Computed values

Calculations on CoCrN2 in P63mc with hybrid DFT (HSE06) yield a calculated band gap of 0.00 eV.

With hybrid DFT (HSE06), we obtain for strontium nitride hydride (Sr2NH) in P-3m1, No. 164 a calculated band gap of 2.59 eV.